| compound | symmetry | system | functional | remark | volume [Å³ per atom] |
|---|---|---|---|---|---|
| Zn7S4Se3 | R3m | biaxially strained by +0.75% in the (0001) plane | Stillinger-Weber (force field) | - | 21.3 |
| SrCu2Al2O6 | I4/mcm | - | MACE-MPA-0 (machine-learned potential) | - | 14.1 |
| BiSbO2Te2 | Cmmm | 1.5 GPa | optB88-vdW | - | 24.9 |
| TaSiC2 | P3m1 | biaxially strained by -1% in the (0001) plane | PBE | - | 12.2 |
| Sn2Cu2CeLa | P-3m1 | biaxially strained by -1.5% in the (11-20) plane | PBE | - | 23.9 |
| Bi4Mn2CaSr | P4mm | -1.2% uniaxial strain parallel to [100] | PET-OMat-S (machine-learned potential) | not the ground state | 28.9 |
| MoSi7C8 | R3m | +0.5% uniaxial strain parallel to [0001] | r²SCAN | - | 10.7 |
| Sc2InN3 | Immm | - | PET-OMAD-S+D3(BJ) (machine-learned potential) | - | 11.3 |